Calculated properties

Q³ α-cristobalite SiO₂(101) surface (4.9 SiOH nm⁻²), band of the symmetric Si-N stretch of N bonded to two C and Si (mixed with the symmetric N-C stretch of CH3 bonded to N; one mode per cell) at the reacting site after the step O-SiMe3* + SiH(NMe2)3 → O-SiH(NMe2)2* + SiMe3(NMe2) (earlier: SiMe3(NMe2) binds at O-H and loses NMe2 as HNMe2), 1.6 nm² cell | r²SCAN+rVV10 (remark: not checked against measurements; the product may have lower forms) | infrared intensity per cell for polarization perpendicular to the surface: 0.1 km/mol